dissociation of adsorbed NH3 into adsorbed NH2 and H on F-precovered Mo(110) (10.7 F atoms per nm²), surface cell area 1.12 nm² by RPBE//rev-vdW-DF2 (remark: the layer has a lower arrangement that the search missed; the barrier may be too high, as the path starts above the reactants' lowest state) → intrinsic activation energy of the surface step, from the adsorbed reactant 0.96 eV, reverse barrier referenced to the products adsorbed separately 1.29 eV, transition-state energy relative to that on the clean surface, both referenced to the gas phase -0.04 eV
cyclo[CH(SiCl2)CHCHCHCH]* → cyclo[CH(SiCl)CHCHCHCH]* + Cl* on Co/Si-terminated CoSi2(110) by rev-vdW-DF2 (remark: this method missed its lab check) → intrinsic activation energy of the surface step, from the adsorbed reactant 0.36 eV
reaction cyclo[C(CHC)CHCHCHCH]* → CHCHCHC(CH)CHC* on Rh(111) precovered with 3.0 I per nm², surface cell area 1.01 nm² by r2SCAN+rVV10//rev-vdW-DF2 (remark: the same calculation in rev-vdW-DF2 missed its lab check on clean surfaces' barriers; the slab's lower magnetic state isn't used) → intrinsic activation energy of the surface step, from the adsorbed reactant 1.33 eV, reverse activation barrier from the adsorbed product 0.45 eV, transition-state energy relative to that on the clean surface, both referenced to the gas phase 0.61 eV
RuH2* → RuH* + H* on Ru(0001) by rev-vdW-DF2 (remark: this method missed its lab check) → intrinsic activation energy of the surface step, from the adsorbed reactant 0.12 eV
Mo(NH3)Cl3* → MoCl3* + NH3* on the Mo/N-terminated β-Mo2N(001) surface by rev-vdW-DF2 (remark: this method missed its lab check; the barrier may be far too high, as the path may not begin at the reactant's lowest pose) → intrinsic activation energy of the surface step, from the adsorbed reactant 0.78 eV
dissociation of adsorbed SiHF2 into adsorbed SiHF and adsorbed F on the Ru/Si-terminated (110) surface of CsCl-type RuSi by r2SCAN+rVV10//rev-vdW-DF2 (remark: the same calculation in rev-vdW-DF2 missed its lab check) → intrinsic activation energy of the surface step, from the adsorbed reactant 1.51 eV
SiF(CH3)3* → SiF(CH3)2* + CH3* on Ir(111) by rev-vdW-DF2 (remark: this method missed its lab check) → intrinsic activation energy of the surface step, from the adsorbed reactant 1.02 eV, E_TS relative to the gas-phase reactant 0.61 eV
Al(CH3O)Cl2_ads → Al(CH3O)Cl_ads + Cl_ads on aluminum-terminated Al3Ta(110) by rev-vdW-DF2 (remark: this method missed its lab check; the top lies below the separated reactants or products) → intrinsic activation energy of the surface step, from the adsorbed reactant 0.57 eV, E_TS relative to the gas-phase reactant -2.26 eV
reaction Ti(NH2)CpCl3* → TiCpCl3* + NH2* on N/Ti-terminated TiN(100) by rev-vdW-DF2 (remark: this method missed its lab check) → intrinsic activation energy of the surface step, from the adsorbed reactant 1.38 eV
elementary step SiBr3CH3* + * → SiBr3* + CH3* on Si-terminated TiSi2(111) in the C54 phase by r2SCAN+rVV10//rev-vdW-DF2 (remark: the same calculation in rev-vdW-DF2 missed its lab check) → intrinsic activation energy of the surface step, from the adsorbed reactant 2.20 eV, E_TS relative to the gas-phase reactant 1.72 eV
*Al(N(CH3)2)2(Me-amd) → *Al(N(CH3)2)2 + *Me-amd over CoAl(110) (Al/Co-terminated), Me-amd: N,N'-dimethylacetamidinate by rev-vdW-DF2 (remark: this method missed its lab check; the program warned about an electronic state) → intrinsic activation energy of the surface step, from the adsorbed reactant 0.31 eV, E_TS relative to the gas-phase reactant -1.90 eV
the reaction CH2CH* → CH2C* + H* on Ni-terminated δ-Ni2Si(100) (axes b < a < c) by RPBE//rev-vdW-DF2 → intrinsic activation energy of the surface step, from the adsorbed reactant 0.99 eV
the reaction Al(N(CH3)2)Br2* → AlBr2* + N(CH3)2* on Al-terminated γ-TiAl(110) by RPBE//rev-vdW-DF2 → intrinsic activation energy of the surface step, from the adsorbed reactant 0.79 eV, E_TS relative to the gas-phase reactant -0.56 eV
Cl loss from MoOCl* to give MoO* and Cl* on the Si-terminated (10-11) facet of hexagonal-phase MoSi2 by rev-vdW-DF2 (remark: this method missed its lab check) → intrinsic activation energy of the surface step, from the adsorbed reactant 0.93 eV
reaction SiBr2Cl* → SiBr2* + Cl* on Si-terminated ZrSi2(021) (axes c < a < b) by r2SCAN+rVV10//rev-vdW-DF2 (remark: the same calculation in rev-vdW-DF2 missed its lab check; the saddle has no imaginary mode on a rigid slab; the surface itself rearranges) → intrinsic activation energy of the surface step, from the adsorbed reactant 0.59 eV
reaction Ru(tmm)(CO)3* → Ru(CH2C(CH)CH2)(CO)3* + H* on Al-terminated RuAl(100) precovered with 1.9 tmm per nm², 1.61 nm² cell, tmm: trimethylenemethane by RPBE//rev-vdW-DF2 (remark: the reactant is unbound in this method, so this means little) → intrinsic activation energy of the surface step, from the adsorbed reactant 1.29 eV
cyclo[C(C)CCHCHCH]* ⟶ CHCHCHC(C)C* on NiSi(111) with mixed Ni/Si termination by optB88-vdW//rev-vdW-DF2 (remark: the same calculation in rev-vdW-DF2 missed its lab check; the surface itself rearranges) → intrinsic activation energy of the surface step, from the adsorbed reactant 1.73 eV